Computed values

Q: What does r2SCAN+rVV10 give for an I atom (bonded to Ga; one of 3 alike) of gaseous gallium triiodide (GaI3) (molecule in vacuo)?
A: The bond length I-Ga is 2.46 Å.